Simulation summary

silicon disulfide (space group P2_1/c, #14)
functional: HSE06+D3(BJ)
calculated band gap E_g: 3.92 eV

Sb3Se2 (space group R-3m, #166), -2.4% (0001) biaxial strain
functional: hybrid DFT (HSE06)
calculated band gap E_g: 0.00 eV